{"compound": "dried amorphous SiO2, with strained, exposed Si and 1.4 free OH per nm²", "system": "reaction HfCl4 → HfCl3* + Cl* at a full inhibitor layer of (dimethylamino)trimethylsilane (bound by SiMe3(NMe2) → SiC3H9* + C2H6N*; 0.7 per nm²), 1.45 nm² cell, gas at 10 Pa", "method": "transition-state theory on rev-vdW-DF2//r²SCAN+rVV10", "remark": "not checked against measurements; one patch of a glass that a learned potential made; the product can fall back, so it assumes a further step that takes 1 s; the slab has a lower form; with estimated vibrations", "log10 of the site-normalized net reaction rate in s⁻¹ at 150 °C, with competing channels neglected": -1.8, "log10 of the site-normalized net reaction rate in s⁻¹ at 250 °C, with competing channels neglected": -2.9, "log10 of the site-normalized net reaction rate in s⁻¹ at 350 °C, with competing channels neglected": -4.5}
{"compound": "pristine Ru(0001)", "system": "reaction Ru(tmm)(CO)3 → C7H5O3Ru* + H* (by C-H scission; Ru(tmm)(CO)3 = tricarbonyl(trimethylenemethane)ruthenium) at a full inhibitor layer of diethyl disulfide (bound by Et2S2 → 2 C2H5S*; 2.5 per nm²), in-plane cell area 1.57 nm², pressure of the gas 10 Pa", "method": "transition-state theory on r²SCAN+rVV10", "remark": "not checked against measurements; an unconfirmed saddle; the inhibitors move aside, over an unknown barrier; with estimated vibrations", "log10 of the forward prefactor in s⁻¹ at 250 °C, with the adsorbed state as the initial state": 12.5, "log k (base 10, k in s⁻¹) for the surface reaction from the adsorbed state at 250 °C": 3.3}
{"compound": "bare c-TaN(100) (distorted)", "system": "reaction C2H3O2* → C2H3O* + O* at a full inhibitor layer of acetic acid (bound by AcOH → C2H3O2* + ½ H2; 5.2 per nm²), lateral cell area: 1.54 nm²", "method": "transition-state theory on rev-vdW-DF2//r²SCAN+rVV10", "remark": "r2SCAN+rVV10 missed its lab check on layers' densities and losses; a structure isn't fully relaxed; faster ways of decomposing weren't searched; the ideal slab's distortion is peculiar to this cell; the product can fall back, so it assumes a further step that takes 1 s; the products may lie far above their lowest places; with estimated vibrations", "log10 of the site-normalized net reaction rate in s⁻¹ at 150 °C, with competing channels neglected": -19.6, "log10 of the site-normalized net reaction rate in s⁻¹ at 250 °C, with competing channels neglected": -15.9, "log10 of the site-normalized net reaction rate in s⁻¹ at 350 °C, with competing channels neglected": -13.3, "log10 of the site-normalized net reaction rate in s⁻¹ at 450 °C, with competing channels neglected": -11.5}
{"compound": "amorphous MoO3 with 4.1 OH per nm² (a model of molybdenum's native oxide)", "system": "reaction O-H* + Ru(tmm)(CO)3 → O-Ru(CO)3(tmm·H)* (Ru(tmm)(CO)3 = tricarbonyl(trimethylenemethane)ruthenium) at a full inhibitor layer of butylphosphonic acid (bound by BuPO3H2 + OH* → PC4H10O3* + H2O; 3.4 per nm²), less one molecule per cell,, 1.46 nm² cell", "method": "r²SCAN+rVV10", "remark": "not checked against measurements; from a constrained structure, not a true saddle; one patch of a glass that a learned potential made; the reference layer relaxed to a lower form", "TS energy relative to separated reactants [eV]": 0.86, "shift of the transition-state energy by the inhibitor, inhibited less uninhibited surface, each at its best site [eV]": 0.81}
{"compound": "a-HfO2 with a surface OH coverage of 6.7 per nm²", "system": "ZrCl4 adsorbed on a full inhibitor layer of butanethiol (bound by BuSH + OH* → C4H9S* + H2O; 3.3 per nm²), lateral cell area: 1.19 nm²", "method": "HSE06-D3(BJ)//r²SCAN+rVV10", "remark": "not checked against measurements; includes a rearrangement of the surface; one patch of a glass that a learned potential made", "adsorption energy for molecular (undissociated) adsorption, negative if favourable [eV]": -1.71}
{"compound": "TiN(111), with a full layer of O in the places of the next N, and H on one O in three, carrying the product of O-H* + Ru(EtCp)(NC4H4) → O-Ru(EtCp)* + pyrrole", "system": "reaction Ru(EtCp)* + H2 → RuH(EtCp)* + H* (with that H on an atom that held the fragment), in-plane cell area 0.93 nm², pressure of the gas 10 Pa", "method": "transition-state theory on r²SCAN+rVV10", "remark": "not checked against measurements; the precursor's own reaction is doubtful; the product can fall back, so it assumes a further step that takes 1 s", "log10 of the site-normalized net reaction rate in s⁻¹ at 150 °C, with competing channels neglected": -16.2, "log10 of the site-normalized net reaction rate in s⁻¹ at 250 °C, with competing channels neglected": -15.2, "log10 of the site-normalized net reaction rate in s⁻¹ at 350 °C, with competing channels neglected": -14.5, "log10 of the site-normalized net reaction rate in s⁻¹ at 450 °C, with competing channels neglected": -14.0}
{"compound": "pristine Cu(111)", "system": "reaction [C2H3O2]* + Hf(OiPr)4 → OiPr* + [C2H3O2]Hf(OiPr)3* (Hf(OiPr)4 = tetraisopropoxohafnium) at a full inhibitor layer of acetic acid (bound by AcOH → C2H3O2* + ½ H2; 6.7 per nm²), less one molecule per cell,, lateral cell area: 1.48 nm²", "method": "r²SCAN+rVV10", "remark": "an unconfirmed saddle", "net Bader charge of the reacting Cu atom at the TS [e]": 0.27, "net Bader charge of the reacting Hf atom at the TS [e]": 2.72}
{"compound": "pristine W(110)", "system": "reaction MoCl5 → MoCl4* + Cl* at a full inhibitor layer of (3-aminopropyl)triethoxysilane (bound by APTES → SiC7H18NO2* + C2H5O*; 1.3 per nm²), lateral cell area: 1.48 nm²", "method": "optB88-vdW//r²SCAN+rVV10", "remark": "not checked against measurements; other bonds change too; the reference layer relaxed to a lower form", "reaction energy from the separated reactants to the adsorbed products [eV]": -4.29}